formula & space group & theory & ratio of the second-greatest to the greatest of the three principal plasma energies & share of sunlight that a flat surface absorbs [%] & transmittance of daylight through a film 200 nm thick [%] & plasmonic quality −ε1/ε2 at 555 nm & reflectance at 555 nm [%] & contrast of the reflectance between polarisations at 555 nm [points] \\
\hline
Ba3GaO & Pm-3m & r2SCAN+rVV10 & 1 & 57 & 0.00 & 0.00 & 38 & 0 \\